{"compound": "Ca7LaPt2", "space_group": "C2", "method": "r²SCAN", "ratio of the second-greatest to the greatest of the three principal plasma energies": 0.93, "share of sunlight that a flat surface absorbs [%]": 36, "transmittance of daylight through a film 10 nm thick [%]": 51, "plasmonic quality −ε1/ε2 at 633 nm": 0.99, "reflectance at 633 nm [%]": 66, "contrast of the reflectance between polarisations at 633 nm [points]": 5}
{"compound": "TiWC2", "space_group": "P63/mmc", "method": "r2SCAN, from the Fermi surface", "mean plasma frequency [eV]": 1.89}
{"compound": "MgSn2O5", "space_group": "Cc", "method": "HSE", "formation energy [eV/atom]": -1.93}
{"compound": "NaC4", "space_group": "Immm", "method": "r²SCAN", "formation energy [eV/atom]": 0.02}